## tetragonal CuAlSe$_{2}$ (110)/cubic ZnS (110) heterostructure
DFT-HSE06 results
remark: this method missed its lab check
conduction band discontinuity ΔE$_{c}$ (positive if higher in CuAlSe$_{2}$): 0.06 eV

## chalcopyrite CuAlTe$_{2}$ (110)/cubic InP (110) heterostructure
r2SCAN+rVV10 with dielectric-dependent hybrid r2SCAN band edges results
remark: this method missed its lab check
conduction band discontinuity ΔE$_{c}$ (positive if higher in CuAlTe$_{2}$): 1.19 eV

## zinc-blende ZnTe (110)/cubic CdSe (110) heterostructure
r2SCAN+rVV10 results
remark: this method missed its lab check
conduction band discontinuity ΔE$_{c}$ (positive if higher in ZnTe): 1.51 eV
measured: the interface of ZnTe with CdSe: conduction band offset = 1.35 eV (ZnTe's edge is the higher, film)

## tetragonal CuGaTe$_{2}$ (110)/cubic InAs (110) heterostructure
DFT-HSE06 results
remark: this method missed its lab check
conduction band discontinuity ΔE$_{c}$ (positive if higher in CuGaTe$_{2}$): 1.23 eV

## F-43m ZnTe(100) on F-43m InAs(100), fit 3
r2SCAN+rVV10 results
remark: this method missed its lab check
conduction band discontinuity ΔE$_{c}$ (positive if higher in ZnTe): 1.81 eV

## F-43m InAs(110) on I-42d CuInTe2(110)
r2SCAN+rVV10 with HSE06 band edges results
remark: this method missed its lab check
conduction band discontinuity ΔE$_{c}$ (positive if higher in InAs): -0.75 eV

## F-43m ZnSe(110) on F-43m InP(110)
r2SCAN+rVV10 results
remark: this method missed its lab check
conduction band discontinuity ΔE$_{c}$ (positive if higher in ZnSe): 0.35 eV

## cubic Si (110)/cubic AlP (110) heterostructure
DFT-HSE06 results
remark: this method missed its lab check
conduction band discontinuity ΔE$_{c}$ (positive if higher in Si): -0.04 eV

## tetragonal CuGaS$_{2}$ (110)/tetragonal CuAlS$_{2}$ (110) heterostructure
DFT-HSE06 results
remark: this method missed its lab check
conduction band discontinuity ΔE$_{c}$ (positive if higher in CuGaS$_{2}$): -0.68 eV

## cubic InP (110)/cubic GaAs (110) heterostructure
r2SCAN+rVV10 with dielectric-dependent hybrid r2SCAN band edges results
remark: this method missed its lab check
conduction band discontinuity ΔE$_{c}$ (positive if higher in InP): -0.17 eV
measured: the interface of InP with GaAs: conduction band offset = 0.43 eV (in size)

## hexagonal GaN (11$\bar{2}$0)/rhombohedral Bi$_{2}$Te$_{3}$ (0001) heterostructure
r2SCAN+rVV10 with HSE06 band edges results
remark: this method missed its lab check
conduction band discontinuity ΔE$_{c}$ (positive if higher in GaN): 2.34 eV

## cubic CdS (110)/cubic AlAs (110) heterostructure
DFT-HSE06 results
remark: this method missed its lab check
conduction band discontinuity ΔE$_{c}$ (positive if higher in CdS): -0.96 eV